low-density non-crystalline InGaZnO4 (mass density 5.53 g/cm³), Zn atom (neighbours O at 1.98, 2.03, 2.05 and 2.09 Å; H at 1.78 Å; nearest metal Zn at 2.85 Å; 1.78 Å from the defect) at interstitial H (charge 0; as H on metal; nearest metals Zn at 1.8 Å, In at 2.2 Å, In at 3.0 Å, Zn at 3.1 Å and Zn at 3.3 Å)
functional: HSE06 on r2SCAN geometries
remark: a learned potential made the glass; the structure isn't a minimum in HSE06; the isotropic part lacks core polarization; this form is never the stable one in HSE06
contact hyperfine coupling to the Zn-67 nucleus: -40.5 MHz
zinc-67 principal hyperfine parameter A of smallest magnitude: -31.6 MHz
principal ⁶⁷Zn hyperfine coupling constant of intermediate magnitude: -39.2 MHz
⁶⁷Zn hyperfine coupling Azz (largest-magnitude principal value): -50.8 MHz

alpha-quartz SiO2 (space group P3221), Zr on Si's site next to a vacancy of Si, charge -1, spin 1/2, about C1 symmetry, nucleus: Si with 4 O at 1.61 to 1.62 Å, 4.15 Å from the atom with the most spin
functional: DFT-HSE06
spin density integrated over the atom's Voronoi cell: 0.000 electrons